[ωB97X-D3(BJ)] gaseous COBr2⁻, doublet, anion of: carbonyl bromide: net Hirshfeld charge on the C atom = 0.05 e, net Hirshfeld charge on the O atom = -0.20 e, Hirshfeld partial charge on each bromine atom = -0.43 e, Hirshfeld spin density on C = 0.27, Hirshfeld spin density on O = -0.04, Hirshfeld spin population on each Br atom = 0.38
[ωB97X-D3(BJ)] gaseous CHCl2Br⁺, doublet, cation of: bromodichloromethane: net Hirshfeld charge on the C atom = 0.04 e, net Hirshfeld charge on the H atom = 0.11 e, lowest net atomic charge on Cl from Hirshfeld population analysis = 0.14 e, highest q_Hirshfeld among the Cl atoms = 0.26 e, net Hirshfeld charge on the Br atom = 0.44 e, Hirshfeld spin density on C = 0.01
[ωB97X-D3(BJ)] gaseous CI2⁺, doublet, cation of: diiodomethylene: net Hirshfeld charge on the C atom = 0.00 e, Hirshfeld partial charge on each iodine atom = 0.50 e, Hirshfeld spin density on C = 0.61, Hirshfeld spin population on each I atom = 0.20
[ωB97X-D3(BJ)] gaseous CClBr2I, name: dibromochloroiodomethane: net Hirshfeld charge on the C atom = -0.04 e, net Hirshfeld charge on the Cl atom = -0.01 e, Hirshfeld partial charge on each bromine atom = 0.00 e, net Hirshfeld charge on the I atom = 0.04 e
[ωB97X-D3(BJ)] gaseous CFBrI2, name: bromofluorodiiodomethane: net Hirshfeld charge on the C atom = 0.00 e, net Hirshfeld charge on the F atom = -0.07 e, net Hirshfeld charge on the Br atom = 0.00 e, Hirshfeld partial charge on each iodine atom = 0.04 e
[ωB97X-D3(BJ)] gaseous CHClBr, name: bromochloromethyl radical: net Hirshfeld charge on the C atom = -0.08 e, net Hirshfeld charge on the H atom = 0.07 e, net Hirshfeld charge on the Cl atom = 0.00 e, net Hirshfeld charge on the Br atom = 0.01 e, Hirshfeld spin density on C = 0.65, Hirshfeld spin density on H = 0.04
[ωB97X-D3(BJ)] gaseous CH2I⁺, singlet, cation of: iodomethyl radical: net Hirshfeld charge on the C atom = 0.13 e, Hirshfeld partial charge on each hydrogen atom = 0.14 e, net Hirshfeld charge on the I atom = 0.60 e
[ωB97X-D3(BJ)] gaseous CHBr2, name: dibromomethyl radical: net Hirshfeld charge on the C atom = -0.10 e, net Hirshfeld charge on the H atom = 0.07 e, Hirshfeld partial charge on each bromine atom = 0.02 e, Hirshfeld spin density on C = 0.66, Hirshfeld spin density on H = 0.04, Hirshfeld spin population on each Br atom = 0.15
[ωB97X-D3(BJ)] gaseous CBrI2⁻, singlet, anion of: bromodiiodomethyl radical: net Hirshfeld charge on the C atom = -0.26 e, net Hirshfeld charge on the Br atom = -0.23 e, Hirshfeld partial charge on each iodine atom = -0.25 e
[ωB97X-D3(BJ)] gaseous CF2Cl⁺, singlet, cation of: chlorodifluoromethyl radical: net Hirshfeld charge on the C atom = 0.41 e, Hirshfeld partial charge on each fluorine atom = 0.11 e, net Hirshfeld charge on the Cl atom = 0.37 e
[ωB97X-D3(BJ)] gaseous CI2⁻, doublet, anion of: diiodomethylene: net Hirshfeld charge on the C atom = -0.36 e, Hirshfeld partial charge on each iodine atom = -0.32 e, Hirshfeld spin density on C = 0.83, Hirshfeld spin population on each I atom = 0.09
[ωB97X-D3(BJ)] gaseous CFClBr2, name: dibromochlorofluoromethane: net Hirshfeld charge on the C atom = 0.07 e, net Hirshfeld charge on the F atom = -0.07 e, net Hirshfeld charge on the Cl atom = -0.01 e, Hirshfeld partial charge on each bromine atom = 0.00 e